{"compound": "tetragonal GaPtZr₄", "space_group": "I422, #97", "method": "HSE06", "remark": "without LO-TO splitting", "top optical phonon [cm⁻¹]": 237}
{"compound": "GaNbO4", "space_group": "C2/m", "system": "+0.75% biaxial strain in the (001) plane", "method": "r2SCAN", "remark": "without LO-TO splitting", "top optical phonon [cm⁻¹]": 918}
{"compound": "Ga3AlAs2Sb2", "space_group": "R3m", "system": "+2% uniaxial strain along [1-100], other dimensions held", "method": "MACE-MPA-0 (machine-learned potential)", "remark": "without LO-TO splitting", "top optical phonon [cm⁻¹]": 327}
{"compound": "PdAg", "space_group": "P-6m2", "method": "PBEsol", "remark": "without LO-TO splitting", "top optical phonon [cm⁻¹]": 206}
{"compound": "tetragonal CsNaSe", "space_group": "P4₂/mmc, #131", "method": "PET-OMat-S (machine-learned potential)", "remark": "without LO-TO splitting", "top optical phonon [cm⁻¹]": 131}
{"compound": "tetragonal PdV₂", "space_group": "P4/nmm, #129", "method": "PET-OMat-S (machine-learned potential)", "remark": "without LO-TO splitting", "top optical phonon [cm⁻¹]": 307}
{"compound": "monoclinic BiCaTe₃", "space_group": "C2/m, #12", "method": "PBEsol", "remark": "without LO-TO splitting", "top optical phonon [cm⁻¹]": 166}
{"compound": "rhombohedral Si₃Te₄", "space_group": "R3̄m, #166", "method": "rVV10", "remark": "without LO-TO splitting", "top optical phonon [cm⁻¹]": 292}
{"compound": "cubic MgSiZn", "space_group": "F4̄3m, #216", "method": "PBEsol", "remark": "without LO-TO splitting", "top optical phonon [cm⁻¹]": 252}
{"compound": "rhombohedral Al₂As₃In₂Sb", "space_group": "R3m, #160", "method": "PET-OMat-S (machine-learned potential)", "remark": "without LO-TO splitting", "top optical phonon [cm⁻¹]": 342}
{"compound": "PdNiIn2", "space_group": "Fm-3m", "method": "HSE12s", "remark": "without LO-TO splitting", "top optical phonon [cm⁻¹]": 156}
{"compound": "orthorhombic HfSe₂", "space_group": "Pnma, #62", "method": "HISS", "remark": "without LO-TO splitting", "top optical phonon [cm⁻¹]": 229}
{"compound": "RbHS", "space_group": "Cmcm", "system": "+1% biaxial strain in the (001) plane", "method": "r2SCAN+D3(BJ)", "remark": "without LO-TO splitting", "top optical phonon [cm⁻¹]": 2638}
{"compound": "NaCuC2", "space_group": "P4/mmm", "system": "+1% uniaxial strain along [100], other dimensions held", "method": "PBEsol", "remark": "without LO-TO splitting", "top optical phonon [cm⁻¹]": 1966}
{"compound": "hexagonal CdSnSr", "space_group": "P6₃mc, #186", "method": "HSE06", "remark": "without LO-TO splitting", "top optical phonon [cm⁻¹]": 148}
{"compound": "tetragonal AgCoTi", "space_group": "I4mm, #107", "method": "r2SCAN", "remark": "doubtful: differences from other cells or methods may come from unequal k-meshes, smearings or other settings; without LO-TO splitting", "top optical phonon [cm⁻¹]": 269}
{"compound": "tetragonal BiS₄Sb₃Sc₄", "space_group": "I4mm, #107", "method": "r2SCAN", "remark": "without LO-TO splitting", "top optical phonon [cm⁻¹]": 298}
{"compound": "cubic FeV₃", "space_group": "Pm3̄n, #223", "system": "(001)-plane biaxial strain: -1.5%", "method": "PBEsol", "remark": "without LO-TO splitting", "top optical phonon [cm⁻¹]": 379}
{"compound": "AgCu4", "space_group": "I4/m", "method": "PET-OMAD-S (machine-learned potential)", "remark": "without LO-TO splitting", "top optical phonon [cm⁻¹]": 219}
{"compound": "tetragonal AsBi₂K₄PSr₄", "space_group": "I4mm, #107", "method": "HSEsol", "remark": "without LO-TO splitting", "top optical phonon [cm⁻¹]": 196}
{"compound": "orthorhombic NiV₅", "space_group": "Cmmm, #65", "method": "PET-OMat-S (machine-learned potential)", "remark": "without LO-TO splitting", "top optical phonon [cm⁻¹]": 290}
{"compound": "rhombohedral O₆Pb₃Sn", "space_group": "R3̄, #148", "system": "at 6 gigapascals", "method": "LDA", "remark": "without LO-TO splitting", "top optical phonon [cm⁻¹]": 700}
{"compound": "trigonal Hg₂SeTe", "space_group": "P3m1, #156", "system": "under uniaxial strain of +1.5% in the [11̄00] direction", "method": "r2SCAN", "remark": "without LO-TO splitting", "top optical phonon [cm⁻¹]": 167}
{"compound": "tetragonal Cr₅W₃", "space_group": "P4/mmm, #123", "method": "r2SCAN", "remark": "without LO-TO splitting", "top optical phonon [cm⁻¹]": 343}